First-principles data

Cu2InGaO4 (P-6m2, #187) / MS0 / average electron effective mass 0.52 m_e
Cs4Pt2S2TeSe (Cm, #8) / mBJ (remark: doubtful) / average electron effective mass 1.15 m_e